Calculated properties

1. Co in P63/mmc, cleavage through a sheet of Cd on Co sites in the (0001) plane, 4.78 Cd per nm² or 1 per 4 primitive cells of the plane, neutral cell, cut between atomic planes 1.98 Å apart: r2SCAN+rVV10 on rescaled PBEsol geometries (remark: not checked against measurements) change in rigid work of separation per Cd atom relative to the pure crystal -1.12 eV, maximum traction under rigid separation (estimated at the PBEsol peak-traction opening) 30.3 GPa, peak traction change Δσ_max/σ_max,0 relative to the pure crystal (estimated at the PBEsol peak opening) -17.7 %